Task: estimate the Slack's formula on r²SCAN's elastic constants result for Ga2SnO4 (Ama2).
Answer: Slack-model lattice thermal conductivity κL at 300 K 1.3 W m-1 K-1

Q: What does r2SCAN give for monoclinic Ta₄InBi₃O₁₆ (P2, No. 3)?
A: The modulus of elasticity in shear is 45 GPa and the E-modulus is 117 GPa.